## WPt3 in P6_3/mmc, No. 194
DFT (PBEsol) results
reflectance at 589 nm: 57.71 %
refractive index at 589 nm: 4.314
extinction coefficient κ (λ = 589 nm): 3.545
refractive index at 193 nm: 1.436
extinction coefficient κ (λ = 193 nm): 2.127

## Ir5Au in P2/m
DFT (r2SCAN) results
reflectance at 589 nm: 76.03 %
refractive index at 589 nm: 2.770
refractive index at 193 nm: 1.016

## BaMoO4 (barium molybdate(VI)) in C2/c, No. 15, Ir-for-Mo substitution (Ir_Mo), 1 in every 4 substituted
DFT (PBEsol) results
reflectance at 589 nm: 16.43 %
refractive index at 589 nm: 2.363
extinction coefficient κ (λ = 589 nm): 0.002
refractive index at 193 nm: 2.254
extinction coefficient κ (λ = 193 nm): 0.904

## ramsdellite-type titanium(IV) oxide
DFT (r2SCAN) results
remark: doubtful: two programs disagree under PBEsol
reflectance at 589 nm: 19.93 %
extinction coefficient κ (λ = 193 nm): 1.000